Calculated properties

MoCrO6 [Amm2], +1.5% biaxial strain in the (001) plane by r2SCAN (remark: doubtful) -> strain-induced change in total energy 3.215 meV atom⁻¹
Ge4N4OS [Cm], (001)-plane biaxial strain: -3%, cell clamped out of plane by MACE-MPA-0 (machine-learned potential) -> strain-induced change in total energy 18.03 meV atom⁻¹, average in-plane normal stress (+ tensile, − compressive) -6.999 GPa
IrLaSi3 [I4mm], (110)-plane biaxial strain: -2.25%, cell clamped out of plane by MACE-MPA-0 (machine-learned potential) -> strain-induced change in total energy 20.60 meV atom⁻¹, average in-plane normal stress (+ tensile, − compressive) -8.387 GPa
Co2Ge4NiPd [Pm], uniaxial strain ε = +2% along [010] by PET-OMat-S (machine-learned potential) -> strain-induced change in total energy 0.850 meV atom⁻¹, applied uniaxial stress (σ > 0 for tension) 0.956 GPa
MgO2Zn [Pmc2_1], +3% strain along the [100] axis, no transverse cell relaxation by r2SCAN -> strain-induced change in total energy 6.717 meV atom⁻¹, applied uniaxial stress (σ > 0 for tension) 5.983 GPa
S6Se2Sn3Ti [Cm], (001) biaxial strain, ε = -2.4% by PBEsol -> strain-induced change in total energy 7.602 meV atom⁻¹, average in-plane normal stress (+ tensile, − compressive) -2.141 GPa
CN2NbW2 [Cm], (001) biaxial strain, ε = +0.75% by PET-MAD-S 1.6 (machine-learned potential) -> strain-induced change in total energy 1.876 meV atom⁻¹, average in-plane normal stress (+ tensile, − compressive) 3.848 GPa
cubic perovskite barium tin oxide, uniaxial strain ε = +0.5% along [001] by rigid-ion Morse (force field) -> strain-induced change in total energy 0.231 meV atom⁻¹, applied uniaxial stress (σ > 0 for tension) 1.049 GPa
GeRu2Si [P2_1], (001) biaxial strain, ε = -2% by PBEsol -> strain-induced change in total energy 9.954 meV atom⁻¹, average in-plane normal stress (+ tensile, − compressive) -6.034 GPa
In2O3 (indium sesquioxide) [C2/m], (100) biaxial strain, ε = +1% by r2SCAN -> strain-induced change in total energy 2.025 meV atom⁻¹, average in-plane normal stress (+ tensile, − compressive) 2.537 GPa
ZnGaAlO4 [Imma], +1% biaxial strain in the (001) plane, other dimensions held by PBEsol -> strain-induced change in total energy 2.381 meV atom⁻¹, average in-plane normal stress (+ tensile, − compressive) 4.097 GPa
Al2GaLu4O12Sc [R3], uniaxial strain ε = +2.4% along [1-100] by SevenNet-0 (machine-learned potential) -> strain-induced change in total energy 4.285 meV atom⁻¹, applied uniaxial stress (σ > 0 for tension) 4.869 GPa
CdS2TeZn2 [P3m1], (11-20) biaxial strain, ε = +0.5% by Stillinger-Weber (force field) -> strain-induced change in total energy 0.515 meV atom⁻¹, average in-plane normal stress (+ tensile, − compressive) 0.683 GPa
Ge2ZrTiO6 [R3m], +2.4% uniaxial strain along [0001] by SevenNet-0 (machine-learned potential) -> strain-induced change in total energy 2.093 meV atom⁻¹, applied uniaxial stress (σ > 0 for tension) 1.977 GPa
Cu2GeTe4Zn [I-42m], (100)-plane biaxial strain: +2%, cell clamped out of plane by PBE+D3(BJ) -> strain-induced change in total energy 7.527 meV atom⁻¹, average in-plane normal stress (+ tensile, − compressive) 2.108 GPa
monoclinic dicopper tin trisulfide, (100)-plane biaxial strain: +1.6%, cell clamped out of plane by PBE+D3 -> strain-induced change in total energy 5.604 meV atom⁻¹, average in-plane normal stress (+ tensile, − compressive) 2.664 GPa